| formula | case | method | remark | lg(r_net / s⁻¹) per site, competing pathways excluded, T = 150 °C | lg(r_net / s⁻¹) per site, competing pathways excluded, T = 250 °C | lg(r_net / s⁻¹) per site, competing pathways excluded, T = 350 °C |
|---|---|---|---|---|---|---|
| amorphous SiO2 with 4.1 OH per 100 Å² of surface | reaction [CH3O3S]* + HfCl4 → Cl* + [CH3O3S]HfCl3 at a full inhibitor layer of methanesulfonic acid (bound by MeSO3H + OH* → CH3SO3* + H2O; 3.4 per nm²), less one molecule per cell,, 1.45 nm² cell, gas at 10 Pa | transition-state theory on rev-vdW-DF2//r²SCAN+rVV10 | not checked against measurements; an unconfirmed saddle; one patch of a glass that a learned potential made; the separated products may be too high; the slab has a lower form; with estimated vibrations | -3.1 | -2.8 | -2.5 |